CCH2CCHCHCC adsorbed on Ir(100) by rev-vdW-DF2 (remark: this method missed its lab check) → formation energy referenced to gas-phase CH4 and H2 5.97 eV